Simulation summary

GaSe, neutral Se vacancy in a sheet, in the selenium-rich limit, using a cell of 36 atoms by PBE+D3 (remark: doubtful: it includes the strain energy of another functional's geometry) => formation energy 2.81 eV
CuNbO3 (space group R-3c), (11-20) surface, 7.7 Å thick film by AM05 => conduction band minimum below the vacuum level 4.46 eV
Na5H7Se4O18 (space group P-1), Te-on-Se substitution (site 1 of 2), 1 in every 4 substituted by mBJ => calculated largest spacing between adjacent energy levels near the Fermi level 4.991 eV, calculated HOMO-LUMO energy gap ΔEHL 4.991 eV
SnSiO4 (space group C2221) by TPSS (remark: doubtful: it includes the strain energy of another functional's geometry) => ΔEf -2.08 eV atom⁻¹
MgZn3O4 (space group P3m1), (11-20) surface, 8.0 Å film by DFT-LDA => average nearest-neighbour interatomic distance 1.901 angstrom, vertical distance between the film's topmost and bottommost nuclei 6.452 angstrom, minimum atomic pair distance r_min 1.839 angstrom
TaNbC2 (space group P-6m2), (11-20) surface, 6.1 Å thick film by GGA-PBE => work function Φ 3.88 eV
Al4Sb3P (space group P-43m), Te substituting for Sb, 1 in 12 by GGA-PBE => cell parameter a 6.049 angstrom, average of the 4 shortest interatomic distances from the doping site 2.763 angstrom, relative change in volume per atom 0.262 %
beta-K2SO4-type Ba2SiO4 by optB86b-vdW (remark: doubtful: it includes the strain energy of another functional's geometry) => ΔEf -3.20 eV atom⁻¹ [experimental value: formation enthalpy = -544.8 kcal/mol, or -3.375 eV/atom]
alabandite (MnS), (001) surface, 5.1 Å thick film by GGA-PBE (remark: not the ground state) => net magnetic moment μ 2.37 μ_B/atom
Li3PSe2S2 (space group Fmm2) by HSE06 hybrid DFT => calculated band gap Eg 3.41 eV
TiS2 (space group P-3m1), isolated sheet, thickness 1 layer by rVV10 (remark: doubtful) => DOS near EF (about ±0.2 eV) 0.148 states/eV per atom
Ga2AsSb (space group P3m1), (11-20) surface, 10.6 Å thick film by GGA-PBEsol (remark: doubtful: it includes the strain energy of another functional's geometry) => E_surf 0.48 J/m^2
Pt4Pd4Te15S (space group P3m1) by PW91 => DOS near EF (about ±0.4 eV) 0.440 states/eV per atom
Ba2YNbO6 (space group Fm-3m), (110) surface, 12.0 Å thick film by r2SCAN meta-GGA => average nearest-neighbour interatomic distance 2.156 angstrom, vertical distance between the film's topmost and bottommost nuclei 11.35 angstrom, minimum atomic pair distance r_min 1.831 angstrom
Nb (space group Im-3m) by GGA-PBEsol (remark: doubtful) => DOS near EF (about ±0.4 eV) 1.374 states/eV per atom
Si2GeC (space group P-4m2) by GFN1-xTB (tight binding) => DOS near EF (about ±0.4 eV) 0.112 states/eV per atom, Γ-point frequency of the computational cell's topmost phonon branch 490.6 cm⁻¹
PbSbAsO6 (space group P312), (11-20) surface, 7.8 Å thick film by GGA-PBE => conduction band minimum below the vacuum level 4.74 eV
LiBC5 (space group Amm2), (010) surface, 15.3 Å thick film by GGA-PBE => average nearest-neighbour interatomic distance 1.542 angstrom, vertical distance between the film's topmost and bottommost nuclei 14.07 angstrom, minimum atomic pair distance r_min 1.253 angstrom
GeSb2Se4, neutral antisite Ge on the Se sublattice (site 4 of 4) in a sheet, 28-atom supercell, elemental reference states by rev-vdW-DF2 (remark: doubtful) => formation energy 1.45 eV
orthorhombic MgSiN2 (space group Pna21), (100) surface, 10.6 Å thick film by GGA-PBE => average nearest-neighbour interatomic distance 1.794 angstrom, vertical distance between the film's topmost and bottommost nuclei 9.082 angstrom, minimum atomic pair distance r_min 1.657 angstrom
InGa2Al2As5 (space group Cm), neutral Ga vacancy (site 2 of 2), 30-atom simulation cell by GGA-PBEsol (remark: doubtful: the moment doesn't fit the electron count, so bands are partly filled on this k-mesh) => total spin moment ms of the cell 0.556 Bohr magnetons, max. atomic spin moment ms 0.057 Bohr magnetons
β-GaN by AM05 => calculated largest spacing between adjacent energy levels near the Fermi level 1.598 eV, calculated HOMO-LUMO energy gap ΔEHL 1.598 eV [experimental value: band gap = 3.23 eV (zincblende, 298 K)]
Al2TeSe (space group P-6m2) by PET-OMat-S+D3(BJ) (machine-learned potential) => shear modulus (VRH average) 16.73 GPa, modulus of elasticity (Hill average) 41.92 GPa, C11 80.55 GPa, C12 21.22 GPa, C13 8.59 GPa, C33 37.82 GPa
HfTiSe4 (space group C2/m), isolated sheet, thickness 1 layer by PET-OMat-S (machine-learned potential) (remark: doubtful: it includes the strain energy of another functional's geometry) => ΔEf -1.21 eV atom⁻¹